| formula | symmetry | theory | result |
|---|---|---|---|
| orthorhombic Hf3O3N2 | Cmcm | r2SCAN+rVV10 | bulk modulus B0 198 GPa |
| cubic La4Ge3 | I-43d | HSE06 | E_form -1.0 eV/atom |